compound  symmetry  case  functional  result  experiment
RaAuAs  P6̄m2, #187  (112̄0)-oriented surface  r²SCAN+rVV10  work function Φ 3.13 eV  -
Nb3Os2CuSn3  Imm2  (010) surface  r2SCAN  surface energy 1.87 J/m²  -
rock-salt CaS  -  -  HSE06  calculated lowest direct bandgap 4.32 eV; density 2.59 g/cm³  smallest direct gap 5.34 eV (NaCl type, single crystal, 2 K, direct gap at X point), density 2.58 g/cm³ (oldhamite, 298 K)
chrysoberyl (BeAl₂O₄)  -  -  r2SCAN  calculated Eg 7.38 eV  band gap 9.0 eV (approximate value)
ThAl2Si2  I4/mmm  -  r2SCAN  density 6.15 g/cm³; decomposition energy (negative if stable) 45 meV per atom; cohesive energy (E_coh) 4.83 eV per atom; density of states at the Fermi energy 0.64 per eV per atom  -
Pt overlayer on Pd(111) (−2% applied strain)  -  -  RPBE with the computational hydrogen electrode  overpotential for oxygen electroreduction 0.480 V; η_HER 0.21 V  -
CoGa₃  Cmcm, #63  -  r2SCAN  maximum atomic magnetic moment μ_max 0.71 Bohr magnetons; spontaneous magnetization 0.00 T; abs(P(EF)) 0.0 %; energy advantage of parallel spin alignment over the best alternative arrangement -16 meV per magnetic atom  -
USi3  Pm-3m  (111) surface  r2SCAN  work function Φ 3.84 eV  -
SrThSb  I4/mmm, #139  -  r²SCAN+rVV10, for its lowest face  surface energy γ 0.51 J/m²; work function Φ 2.07 eV  -
Pd6Tl2B  P4/mmm  no spin  r2SCAN  density 12.36 g/cm³; cohesive energy (E_coh) 4.14 eV per atom; density of states at the Fermi energy 0.368 per eV per atom  -
1T-ZrS2  P-3m1  -  rev-vdW-DF2  atomic volume 22.5 Å³/atom  -
Pb₂CdO₂I₂  C2/m, #12  -  r²SCAN+rVV10  density 7.59 g/cm³; decomposition energy (negative if stable) -15 meV per atom; cohesive energy (E_coh) 3.41 eV per atom  -
Li2Ce4N4S3  R-3m  -  HSE06  calculated Eg 2.06 eV  -
AuTiS₂  P6̄m2, #187  -  PBE  enthalpy of formation -0.93 eV per atom  -
GaZrTe  P4/nmm  -  r²SCAN+rVV10  magnetization M 0.00 Bohr magnetons per atom  -
AcAlN₂  P3₁21, #152  -  r²SCAN+rVV10  enthalpy of formation -1.57 eV per atom  -